Ba2CrTaO6 (barium chromium tantalum oxide) in Fm-3m, #225 by r2SCAN+U => field gradient Vzz (Ba) -0.01 ×10²¹ V/m², field gradient's asymmetry (Ba) 0.00, quadrupole coupling size (Ba) 0.059 MHz, highest NQR line (Ba) 0.029 MHz, field gradient Vzz (Cr) 0.029 ×10²¹ V/m², field gradient's asymmetry (Cr) 0.00
intermetallic YMnAl3 in Pnma, #62 by DFT-r2SCAN => field gradient Vzz (Y) 4.98 ×10²¹ V/m², field gradient's asymmetry (Y) 0.59, field gradient Vzz (Mn) -1.63 ×10²¹ V/m², field gradient's asymmetry (Mn) 0.54, quadrupole coupling size (Mn) 13.0 MHz, highest NQR line (Mn) 3.71 MHz
intermetallic Mg16Zn12Sn in Cm, #8 by DFT-r2SCAN => field gradient Vzz (Sn) 6.92 ×10²¹ V/m², field gradient's asymmetry (Sn) 0.21
intermetallic Zr2VAl in P4/mmm, #123 by DFT-r2SCAN => field gradient Vzz (Zr) 0.50 ×10²¹ V/m², field gradient's asymmetry (Zr) 0.00, quadrupole coupling size (Zr) 2.11 MHz, highest NQR line (Zr) 0.633 MHz, field gradient Vzz (V) 2.21 ×10²¹ V/m², field gradient's asymmetry (V) 0.00